crystal & symmetry & functional & result \\
\hline
triclinic C$_{11}$H$_{15}$NO & P$\bar{1}$ & r2SCAN+rVV10 & electrons per atom (filled shells, C 2p) 2.9; band centre from the valence band top (filled shells, C 2p) -4.31 eV; electrons per atom (filled shells, H 1s) 0.7; band centre from the valence band top (filled shells, H 1s) -5.11 eV; electrons per atom (filled shells, O 2p) 4.7; band centre from the valence band top (filled shells, O 2p) -2.61 eV \\
orthorhombic GaSI & Pca2$_1$ & r2SCAN+rVV10 & electrons per atom (filled shells, Ga 4s) 1.0; band centre from the valence band top (filled shells, Ga 4s) -7.66 eV; electrons per atom (filled shells, Ga 4p) 1.7; electrons per atom (filled shells, S 3p) 4.5; electrons per atom (filled shells, I 5p) 5.2; band centre from the valence band top (filled shells, I 5p) -1.28 eV \\
tetragonal SrAg$_6$Al$_2$ & P4/mmm & r2SCAN & electrons per atom (filled shells, Ag 4d) 9.8; band centre from the Fermi level (filled shells, Ag 4d) -4.95 eV; electrons per atom (filled shells, Al 3p) 2.8; band centre from the Fermi level (filled shells, Al 3p) -2.38 eV \\
orthorhombic Ba$_3$Rh$_3$In & Cmcm & r2SCAN & electrons per atom (filled shells, In 5p) 2.2; band centre from the Fermi level (filled shells, In 5p) -2.29 eV \\